Calculated properties

Calculations on the (110) facet of V4MoIr5 in P4/mmm (5.8 Å slab) with GGA-PBEsol yield a D(E) averaged from about 0.2 eV below to about 0.2 eV above EF of 1.189 states/eV per atom.
With HSE06 hybrid DFT, we obtain for the point defect V(Au)^0 (8-fold site) in BaAu3Si in C2/m (30-site supercell, all Δμ = 0 relative to the elemental phases) (remark: doubtful: it includes the strain energy of another functional's geometry) an E_form of 0.33 eV.
With GGA-PBEsol, we obtain for the (11-20) facet of NiAs-type aluminium phosphide in P63/mmc (8.9 Å slab) a work function Φ of 5.34 eV.
With r2SCAN+D3(BJ), we obtain for the point defect Ru(Nb) in 1T-niobium disulphide (1 out of 9) an a of 3.357 Å, a c-axis length of 5.906 Å, a mean dopant-site bond length (CN = 6) of 2.440 Å and a volume change per atom of -0.429 %.